Simulation summary

According to r2SCAN meta-GGA, YHf2Zr3N6 [C2/m] has a L* of 95, a colour parameter a* of -7, a yellowness (b*) of 23 and a metric chroma C*_ab of 24.

At the r2SCAN meta-GGA level, Ba2Ga4Al [P21/m] shows a L* of 82, a colour parameter a* of -1, a yellowness (b*) of -1 and a metric chroma C*_ab of 1.

At the r2SCAN meta-GGA level, Ag4Ga [Fdd2] shows a L* of 90, a colour parameter a* of -1, a yellowness (b*) of 4 and a metric chroma C*_ab of 5.

According to r2SCAN meta-GGA, V2RuB2 [P4/mbm] has a L* of 78, a colour parameter a* of 1, a yellowness (b*) of -4 and a metric chroma C*_ab of 4.

According to r2SCAN meta-GGA, Cr7Se8 [C2/m] has a L* of 53, a colour parameter a* of 8, a yellowness (b*) of 3 and a metric chroma C*_ab of 9.

According to r2SCAN meta-GGA, La5Sn11 [Immm] has a L* of 80, a colour parameter a* of -1, a yellowness (b*) of 1 and a metric chroma C*_ab of 1.

At the r²SCAN+rVV10 level, BaTiSe2S [P4/mmm] shows a L* of 79, a colour parameter a* of -6, a yellowness (b*) of 15 and a metric chroma C*_ab of 16.

At the r2SCAN meta-GGA level, HoMg [Pm-3m] shows a L* of 79, a colour parameter a* of 2, a yellowness (b*) of -1 and a metric chroma C*_ab of 2.

At the r2SCAN meta-GGA level, Ni3Co3S8 [R-3m] shows a L* of 77, a colour parameter a* of -2, a yellowness (b*) of 2 and a metric chroma C*_ab of 3.

According to r2SCAN meta-GGA, SrNb6Sn6 [P6/mmm] has a L* of 74, a colour parameter a* of 3, a yellowness (b*) of 1 and a metric chroma C*_ab of 3.

According to r2SCAN meta-GGA, Mg2Pt3Al5 [Cmc21] has a L* of 85, a colour parameter a* of -1, a yellowness (b*) of 6 and a metric chroma C*_ab of 7.

According to r2SCAN meta-GGA, CaYSc2Se4 [P2/m] has a L* of 55, a colour parameter a* of 23, a yellowness (b*) of 39 and a metric chroma C*_ab of 46.